- Mg2 O5 Te1 (#63), (001) surface plane: DFT-r2SCAN surface energy per unit area 0.9 J m⁻²
- YZr4N6 (Cmcm), (130) surface: DFT-r2SCAN surface energy per unit area 1.6 J m⁻²
- As2 In3 Li1 S2 (#115), (100) surface plane: DFT-r2SCAN (remark: may be polar) surface energy per unit area 0.6 J m⁻²
- willemite-type Zn2GeO4: DFT-HSE06 HSE06 conduction-band complexity factor 1, minimum eigenvalue of the electron effective mass tensor at the HSE06 level 0.32 m_e, HSE06 electron effective mass along the heaviest direction 0.34 m_e, minimum same-k energy spacing from the lowest conduction band to the next near the conduction band minimum in HSE06 2.78 eV, assured n-type complexity factor calculated with the HSE06 hybrid functional 1, assured DOS mass md* for electrons from HSE06 0.33 m_e
- iron vanadium silicide (Fe2VSi) (#225): DFT-r2SCAN total magnetic moment per atom 0.0 μB per atom
- pseudowollastonite (CaSiO3) (#15): DFT-r2SCAN self-trapped hole (STH) level above Ev 2.76 eV, energy gain upon hole self-trapping 1.052 eV
- CaTa2Ir2 intermetallic (#139): DFT-r2SCAN formation energy from the elements -0.6 eV/atom
- Ge1 O5 Sr1 Zr1 (#15): DFT-HSE06 theoretical band-gap energy 5.5 eV
- Ca8 Mo1 Nb6 O32 Ti1 (#1), non-spin-polarized: DFT-r2SCAN average volume per atom 14 A^3/atom
- lanthanum aluminum oxide (La4Al2O9) (#14): DFT-r2SCAN self-trapped hole (STH) level above Ev 1.73 eV, energy gain upon hole self-trapping 0.703 eV
- Cu16Si8PoSe16S7 (Pm): r2SCANh total magnetic moment per atom 0.0 μB per atom
- Ag2Al2Sn2Se7 (P1), no spin: DFT-r2SCAN ρ 4.77 g/cm^3, cohesive energy Ec 3.37 eV/atom